Simulation summary

- (112̄0) InAlSb₂ surface (R3m, #160), 4.4-Å-thick slab: SevenNet-0 (machine-learned potential) γ_surf 0.31 J m⁻²
- YSc2N3 (P-3m1), (10-10) surface, 8.5 Å film: PET-MAD-S 1.6 (machine-learned potential) γ_surf 3.13 J m⁻²
- (0001) A-type lutetium oxide surface, 5.7-Å-thick slab: WC (remark: doubtful: it includes the strain energy of another functional's geometry) γ_surf 0.97 J m⁻²
- (001) cubic CsO₄Cl surface, 12.1-Å-thick slab: r²SCAN γ_surf 0.07 J m⁻²
- magnesium oxide (MgO), (110) face, 10.5-Å-thick slab: LDA (VWN) (remark: doubtful: it includes the strain energy of another functional's geometry) γ_surf 2.46 J m⁻²; vs experiment: MgO (Fm-3m): mean surface energy = 1.2 J/m² (approximate)
- CoCuAl (F-43m), (110) surface, 3.9 Å film: r²SCAN (remark: doubtful: it includes the strain energy of another functional's geometry) γ_surf 1.31 J m⁻²
- L10 CoNi (P4/mmm), (110) surface, 8.6 Å film: PET-OMat-S (machine-learned potential) γ_surf 2.50 J m⁻²
- (112̄0) NiFe surface (R3̄m, #166), 3.7-Å-thick slab: PET-OMat-S (machine-learned potential) γ_surf 2.30 J m⁻²
- Ni (Fm-3m), (001) surface, 5.2 Å film: revPBE (remark: doubtful: it includes the strain energy of another functional's geometry) γ_surf 2.05 J m⁻²; vs experiment: Ni (Fm-3m): mean surface energy = 2.28 J/m²
- magnesium metagermanate (MgGeO₃) (C2/m, #12), (001) face, 5.7-Å-thick slab: PET-OMAD-S (machine-learned potential) γ_surf 1.10 J m⁻²
- (100) WGeSi surface (I4mm, #107), 8.2-Å-thick slab: PET-OMAD-S (machine-learned potential) γ_surf 2.43 J m⁻²
- ScAu3 (P63/mmc), (0001) surface, 7.2 Å film: r²SCAN (remark: doubtful: it includes the strain energy of another functional's geometry) γ_surf 1.19 J m⁻²
- anti-CdCl2-type Cs2O (R-3m), (11-20) surface, 4.1 Å film: GGA-PBEsol γ_surf 0.14 J m⁻²
- (112̄0) delta-tungsten mononitride surface, 8.5-Å-thick slab: PET-OMAD-S (machine-learned potential) γ_surf 1.88 J m⁻²
- (110) thortveitite-type indium disilicate surface, 5.2-Å-thick slab: SevenNet-l3i5 (machine-learned potential) γ_surf 0.84 J m⁻²
- LiBO2 (I-42d), (110) surface, 4.5 Å film: rSCAN (remark: doubtful: it includes the strain energy of another functional's geometry) γ_surf 0.87 J m⁻²